According to r²SCAN+D3(BJ)-ATM, a phosphorus-on-oxygen substitution (4-fold site) in perovskite LaInO3 (1 out of 24) has a computed gap between filled and empty levels of 1.004 eV.
According to r²SCAN+SOC, a (100)-oriented Cu5Sn surface (Cmmm) (t_film = 7.6 Å) (remark: doubtful: it includes the strain energy of another functional's geometry) has a surface energy of 1.30 J/m2.
At the BLYP level, a neutral vacancy on the hydrogen sublattice in a sheet of H2Cd2O3 (28-atom simulation cell) shows a net spin moment of the cell of 1 μB and a largest spin moment on one atom of 0.362 μB.
According to MACE-MPA-0 (machine-learned potential), Co3Zn2Ge2 (R-3m) has a formation energy of -0.16 eV/atom.
At the MACE-MPA-0 (machine-learned potential) level, a bromine-on-tellurium substitution in Cu2CdGeSe2Te2 (Fmm2) (1 out of 8) shows a substitution energy of -0.33 eV.
According to r2SCAN meta-GGA, a copper-on-cadmium substitution (site 2 of 3) in Cd3Zn4Te7 (R3m) (1 out of 9) has a lattice constant a of 4.417 Å, a lattice constant c of 76.54 Å, a mean distance from the doped site to its 4 nearest neighbours of 2.561 Å and a change in volume per atom of -1.766 %.
At the HSE06 hybrid DFT level, a (11-20)-oriented K2SiH6 surface (P-3m1) (t_film = 10.6 Å) shows an electron affinity of 1.97 eV.
At the TM level, a phosphorus-on-antimony substitution (site 2 of 4) in Sb4Te3 (R-3m) (1 out of 32) (remark: doubtful: it includes the strain energy of another functional's geometry) shows a substitution energy of 0.82 eV.
At the MACE-MPA-0 (machine-learned potential) level, Nb4Mo3Cr (P4/mmm) shows a shear modulus (Hill average) of 62.08 GPa, a Young's modulus (Hill average) of 171.8 GPa, an elastic constant C11 of 441.7 GPa, an elastic constant C12 of 143.7 GPa, an elastic constant C13 of 145.4 GPa and an elastic constant C33 of 460.6 GPa.
At the r²SCAN50 level, neutral antisite cadmium on the magnesium sublattice (site 2 of 3) in Mg3Cd3S5Se (Pm) (24-atom simulation cell) shows a computed widest gap near the Fermi level of 4.972 eV and a computed gap between filled and empty levels of 4.972 eV.
According to r2SCAN meta-GGA, a nitrogen-on-oxygen substitution in ordered K0.25Li0.75TaO3 (Im-3) (1 out of 24) has a net spin moment of the cell of 1 μB and a largest spin moment on one atom of 0.541 μB.
At the r2SCAN meta-GGA level, Zr2TaSe6 (C2/m) (remark: doubtful: it includes the strain energy of another functional's geometry) shows a formation energy of -1.32 eV/atom.